{"formula": "lithium silver antimonide Li2AgSb", "sg": "#38", "xc": "PET-MAD-S 1.6 (machine-learned potential)", "softest optical mode frequency at q = 0 (negative if unstable) [cm^-1]": -32.76}
{"formula": "Ca5PdAu4 intermetallic", "sg": "#123", "xc": "PBEsol", "softest optical mode frequency at q = 0 (negative if unstable) [cm^-1]": 31.32}
{"formula": "barium lanthanum oxide Ba2La2O5", "sg": "#123", "xc": "SevenNet-0 (machine-learned potential)", "softest optical mode frequency at q = 0 (negative if unstable) [cm^-1]": -113.5}
{"formula": "Li3NbS2Se2", "sg": "#35", "xc": "PBEsol", "softest optical mode frequency at q = 0 (negative if unstable) [cm^-1]": 59.42}
{"formula": "FeMn3Pd3 intermetallic", "sg": "#8", "xc": "PET-OMat-S (machine-learned potential)", "remark": "not the ground state", "softest optical mode frequency at q = 0 (negative if unstable) [cm^-1]": 78.18}
{"formula": "ordered In0.8Al0.2P0.8Sb0.2", "sg": "#44", "xc": "SevenNet-l3i5 (machine-learned potential)", "softest optical mode frequency at q = 0 (negative if unstable) [cm^-1]": 43.88}
{"formula": "ZrAu8 intermetallic", "sg": "#139", "xc": "EAM (force field)", "softest optical mode frequency at q = 0 (negative if unstable) [cm^-1]": 54.94}
{"formula": "C8Si5V3", "sg": "#156", "xc": "MACE-MPA-0 (machine-learned potential)", "softest optical mode frequency at q = 0 (negative if unstable) [cm^-1]": 65.68}